Computed values

With r2SCAN, we obtain for Ta₂Nb₂Cr₆CoNi in P2/m, #10 an average volume per atom of 13.4 Å³ per atom.
Calculations on ZrSn₄S₇Se₃ in P3m1, #156 with SOGGA yield an electron band mass of 0.49 m_e.
Calculations on C₇H₄I₂Se in P2₁/m, #11 (fixed C₇H₄Br₂Se cell) with rVV10 (remark: doubtful) yield an electron band mass of 1.49 m_e.
Calculations on Ge7Si in Cm with r2SCAN yield an average volume per atom of 22.4 Å³ per atom.
Calculations on Nb₆Co₇ μ phase with HSE06 yield an E_f of -0.08 eV per atom.
Calculations on BaSrNb₂O₆ in Fm3̄m, #225 with TASK yield a density of states within about 0.2 eV of the Fermi energy of 0.240 states/eV per atom.
Calculations on Pb2Cd2SnS5 in I4mm (+0.5% biaxial strain in the (110) plane) with r2SCAN yield a calculated bandgap of 0.36 eV.
Calculations on HfRhPtZn in I4̄m2, #119 with HSE06 yield a calculated bandgap of 0.00 eV.
Calculations on Ir₄SiGe in Pmn2₁, #31 with PBEsol yield a θ_D^el of 347.5 K.
Calculations on InGa₃SbAs₃ in P3m1, #156 with PBEsol yield an E_f of -0.20 eV per atom.
With HSE06, we obtain for HfZrN2 in P-6m2 a density of states within about 0.2 eV of the Fermi energy of 0.215 states/eV per atom.
With r2SCAN, we obtain for HfN in P6̄2m, #189 ((0001) biaxial strain, ε = +1.5%) an E(ε) − E(0) of 8.800 meV per atom and a mean biaxial stress (tension positive) of 7.448 GPa.
With SevenNet-0 (machine-learned potential), we obtain for RuAuF6 in R-3m a lowest optical phonon frequency at Γ (imaginary shown as negative) of -62.43 cm^-1.
Calculations on Mg₃WN₄ in C2/m, #12 with mBJ yield an electron band mass of 1.52 m_e.
Calculations on C2H10N2O5 in P21212 (at 8 GPa) with r²SCAN+D3(BJ) yield a lowest optical phonon frequency at Γ (imaginary shown as negative) of 66.38 cm^-1.
Calculations on A15 Mo₃Ge in Pm3̄n, #223 with PBEsol yield a shear modulus (VRH average) of 129.5 GPa, a Young's modulus (Voigt–Reuss–Hill average) of 332.9 GPa, a c11 of 469.8 GPa, a c12 of 152.1 GPa, a c44 of 113.0 GPa and a ν_VRH of 0.285.